Simulation summary

Compound; Space group; Functional; Remark; Highest-frequency Γ mode without LO–TO splitting [cm-1]
trigonal K2LiCoH6; P-3m1, no. 164; DFT-r2SCAN; without LO-TO splitting; 1755